Simulation summary

monocalcium aluminate in #11
functional: diffusion Monte Carlo on cohesion (with LDA's fixed nodes, against r²SCAN+rVV10)
ΔE_coh (DMC − DFT): -0.16 eV/atom

B2C2Mg in #64
functional: diffusion Monte Carlo on cohesion (with LDA's fixed nodes, against r²SCAN)
ΔE_coh (DMC − DFT): -0.10 eV/atom

Br2Ca3Si in #12
functional: diffusion Monte Carlo on cohesion (with LDA's fixed nodes, against r²SCAN)
ΔE_coh (DMC − DFT): -0.16 eV/atom

(C6H16O2N2)(HI2O6)(IO3) in #4
functional: diffusion Monte Carlo on cohesion (with LDA's fixed nodes, against r²SCAN+rVV10)
ΔE_coh (DMC − DFT): -0.12 eV/atom

ordered Sr0.25Ca0.75O in #221
functional: diffusion Monte Carlo on cohesion (with LDA's fixed nodes, against r²SCAN)
ΔE_coh (DMC − DFT): -0.15 eV/atom

Kurrol's salt (sodium metaphosphate) in #14
functional: diffusion Monte Carlo on cohesion (with LDA's fixed nodes, against r²SCAN)
ΔE_coh (DMC − DFT): 0.00 eV/atom

barium phosphate in #166
functional: diffusion Monte Carlo on cohesion (with LDA's fixed nodes, against r²SCAN+rVV10)
ΔE_coh (DMC − DFT): -0.17 eV/atom

As4S8Si in #216
functional: diffusion Monte Carlo on cohesion (with LDA's fixed nodes, against r²SCAN+rVV10)
ΔE_coh (DMC − DFT): -0.25 eV/atom

ordered MgTe0.25Se0.75 in #160
functional: diffusion Monte Carlo on cohesion (with LDA's fixed nodes, against r²SCAN+rVV10)
ΔE_coh (DMC − DFT): -0.10 eV/atom

rock-salt SrSe in Fm-3m
functional: diffusion Monte Carlo on cohesion (with LDA's fixed nodes, against r²SCAN)
ΔE_coh (DMC − DFT): 0.02 eV/atom

magnesium tetraphosphide in #14
functional: diffusion Monte Carlo on cohesion (with LDA's fixed nodes, against r²SCAN)
ΔE_coh (DMC − DFT): -0.08 eV/atom

AlSiTe3 in P-31m
functional: diffusion Monte Carlo on cohesion (with LDA's fixed nodes, against r²SCAN+rVV10)
ΔE_coh (DMC − DFT): -0.09 eV/atom

disodium cyanamide in #12
functional: diffusion Monte Carlo on cohesion (with LDA's fixed nodes, against r²SCAN)
ΔE_coh (DMC − DFT): -0.01 eV/atom

Ba4OF6 in P-42m
functional: diffusion Monte Carlo on cohesion (with LDA's fixed nodes, against r²SCAN)
ΔE_coh (DMC − DFT): -0.06 eV/atom

Ca3MgO4 in #166
functional: diffusion Monte Carlo on cohesion (with LDA's fixed nodes, against r²SCAN)
ΔE_coh (DMC − DFT): -0.17 eV/atom

rock-salt SrO in Fm-3m
functional: diffusion Monte Carlo on cohesion (with LDA's fixed nodes, against r²SCAN+rVV10)
ΔE_coh (DMC − DFT): -0.21 eV/atom

AlCaFO4Si in #15
functional: diffusion Monte Carlo on cohesion (with LDA's fixed nodes, against r²SCAN)
ΔE_coh (DMC − DFT): -0.02 eV/atom

AsSiTe3 in #148
functional: diffusion Monte Carlo on cohesion (with LDA's fixed nodes, against r²SCAN+rVV10)
ΔE_coh (DMC − DFT): -0.17 eV/atom

antifluorite sodium selenide in #225
functional: diffusion Monte Carlo on cohesion (with LDA's fixed nodes, against r²SCAN+rVV10)
ΔE_coh (DMC − DFT): -0.04 eV/atom

strontium bromide in #62
functional: diffusion Monte Carlo on cohesion (with LDA's fixed nodes, against r²SCAN)
ΔE_coh (DMC − DFT): 0.13 eV/atom

Ba2CaO6Te in #225
functional: diffusion Monte Carlo on cohesion (with LDA's fixed nodes, against r²SCAN)
ΔE_coh (DMC − DFT): -0.19 eV/atom

CaLi2S4Si in #121
functional: diffusion Monte Carlo on cohesion (with LDA's fixed nodes, against r²SCAN)
ΔE_coh (DMC − DFT): -0.02 eV/atom

O10Si3SrY2 in #2
functional: diffusion Monte Carlo on cohesion (with LDA's fixed nodes, against r²SCAN)
ΔE_coh (DMC − DFT): 0.05 eV/atom

S7Se in #1
functional: diffusion Monte Carlo on cohesion (with LDA's fixed nodes, against r²SCAN+rVV10)
ΔE_coh (DMC − DFT): -0.17 eV/atom

Cl2LiO4Sb3 in #38
functional: diffusion Monte Carlo on cohesion (with LDA's fixed nodes, against r²SCAN)
ΔE_coh (DMC − DFT): 0.00 eV/atom

alpha-lithium oxide
functional: diffusion Monte Carlo on cohesion (with LDA's fixed nodes, against r²SCAN)
ΔE_coh (DMC − DFT): 0.05 eV/atom

BaS3 in P-421m
functional: diffusion Monte Carlo on cohesion (with LDA's fixed nodes, against r²SCAN)
ΔE_coh (DMC − DFT): -0.11 eV/atom

AlCaMgNaO12Si4 in #5
functional: diffusion Monte Carlo on cohesion (with LDA's fixed nodes, against r²SCAN)
ΔE_coh (DMC − DFT): 0.01 eV/atom

NOS2Y3 in #12
functional: diffusion Monte Carlo on cohesion (with LDA's fixed nodes, against r²SCAN)
ΔE_coh (DMC − DFT): 0.11 eV/atom

barium metasilicate in #14
functional: diffusion Monte Carlo on cohesion (with LDA's fixed nodes, against r²SCAN)
ΔE_coh (DMC − DFT): -0.01 eV/atom

two-layer pseudowollastonite (calcium metasilicate)
functional: diffusion Monte Carlo on cohesion (with LDA's fixed nodes, against r²SCAN)
ΔE_coh (DMC − DFT): -0.07 eV/atom

Ba4O18Sb3Sr2Y3 in #1
functional: diffusion Monte Carlo on cohesion (with LDA's fixed nodes, against r²SCAN)
ΔE_coh (DMC − DFT): 0.05 eV/atom